Calculated properties

## freestanding (010)-oriented HfO2 thin film 4 cation layers thick, cut from the ferroelectric orthorhombic Pca2_1 phase, polar c axis, 2 O replaced with F (2 F per O) on each face of a 26 Å² surface cell
r2SCAN on r2SCAN+rVV10 geometries results
remark: not checked against measurements
bulk energy difference ΔE, parent phase minus monoclinic (P21/c) phase: 61.7 meV per cation

## freestanding (111)-oriented Hf0.5Zr0.5O2 thin film 8 cation layers thick, cut from the ferroelectric orthorhombic Pca2_1 phase, polarization along the c axis, alternating Hf/Zr layers, bare surfaces
LDA on r2SCAN+rVV10 geometries results
remark: not checked against measurements
bulk energy difference ΔE, parent phase minus monoclinic (P21/c) phase: 43.3 meV per cation
vacuum level (VL) offset of the +P face with respect to the −P face: -2.83 eV

## Pbcn ZrO2 (111) slab in vacuum (2 cation layers), indices based on a 5.0 × 5.6 × 5.2 Å unit cell, bare surfaces
LDA on r2SCAN+rVV10 geometries results
remark: not checked against measurements
bulk energy difference ΔE, parent phase minus monoclinic (P21/c) phase: 198.1 meV per cation